DFT results

With PBEsol, we obtain for the band of the antisymmetric C-H stretch of CH3 bonded to N (the lower in wavenumber of 2 such; 6 modes per cell) at the reacting site after the step O-Mo(NMe2)3* → O-MoH(NMe2)2* + MeN=CH2 (earlier: Mo(NMe2)4 binds at O-H and loses NMe2 as HNMe2) on α-cristobalite SiO2(101) with 4.9 single silanols per nm² (1.6 nm² cell) (remark: the product may have lower forms) a mean bond length ⟨r⟩ of the stretching bonds of 1.107 Å.